Q: What does r²SCAN+rVV10 give for γ′-Fe$_3$NiN?
A: The bulk modulus is 209 GPa.

Task: estimate the r²SCAN+rVV10 result for Tl2Cu2ZrTe4 (space group C2/m).
Answer: bulk modulus 40 GPa

Q: What does r²SCAN+rVV10 give for CaCl2-type calcium bromide?
A: The bulk modulus is 26 GPa.

Q: What does r²SCAN+U give for the strontium bismuth vanadium oxide SrBiVO$_5$ (space group Pbca)?
A: The bulk modulus is 69 GPa.

Q: What does r²SCAN+rVV10 give for the tin vanadium telluride Sn$_{15}$VTe$_{16}$ (space group Im$\bar{3}$m)?
A: The bulk modulus is 47 GPa.

Q: What does r²SCAN+rVV10 give for intermetallic Y$_2$Cu$_2$Zn (space group Immm)?
A: The bulk modulus is 82 GPa.

Task: estimate the r2SCAN result for intermetallic HfZr$_2$Fe$_9$ (space group R$\bar{3}$m).
Answer: bulk modulus 156 GPa

Q: What does PBEsol give for Cu8Ge3 (space group C2/m)?
A: The bulk modulus is 142 GPa.

Q: What does r²SCAN+rVV10 give for BaAs$_2$P (space group C2)?
A: The bulk modulus is 44 GPa.

Q: What does r2SCAN give for EuNiSi3 (space group I4mm)?
A: The bulk modulus is 106 GPa.

Task: estimate the r²SCAN+rVV10 result for CdIn$_2$GeAs$_4$ (space group I$\bar{4}$2m).
Answer: bulk modulus 62 GPa

Task: estimate the r2SCAN result for Ag3ScCl6 (space group R-3).
Answer: bulk modulus 40 GPa

Q: What does r2SCAN give for intermetallic Ti$_2$TcOs (space group Fm$\bar{3}$m)?
A: The bulk modulus is 239 GPa.

Q: What does r²SCAN+rVV10 give for Ca2Cu2Zn15 (space group R-3m)?
A: The bulk modulus is 88 GPa.

Task: estimate the r²SCAN+U result for BaCo2Nb2O8 (space group I41/acd).
Answer: bulk modulus 80 GPa

Task: estimate the PBEsol result for the aluminum hafnium nitride AlHf$_3$N$_2$ (space group P6$_3$/mmc).
Answer: bulk modulus 192 GPa

Task: estimate the r2SCAN result for Bi$_3$Ge$_6$MoO$_{18}$ (space group P3).
Answer: bulk modulus 59 GPa

Task: estimate the r2SCAN result for intermetallic Mg$_2$Pd$_5$Cd (space group Pbam).
Answer: bulk modulus 129 GPa

Q: What does r2SCAN give for the calcium silicide Ca$_3$Si$_4$ (space group Immm)?
A: The bulk modulus is 61 GPa.

Task: estimate the r²SCAN+U result for Ni8Rh15ZrO32 (space group P1).
Answer: bulk modulus 179 GPa

Q: What does r2SCAN give for the bismuth aluminum oxide BiAlO$_2$ (space group P6$_3$/mmc)?
A: The bulk modulus is 152 GPa.

Task: estimate the r2SCAN result for the yttrium copper telluride Y$_7$Cu$_3$Te$_{12}$ (space group P1).
Answer: bulk modulus 39 GPa

Q: What does r²SCAN+U give for the yttrium indium molybdenum fluoride Y$_7$InMo$_8$F$_{48}$ (space group R$\bar{3}$)?
A: The bulk modulus is 8 GPa.

Task: estimate the r2SCAN result for gamma-manganese tetraphosphide.
Answer: bulk modulus 144 GPa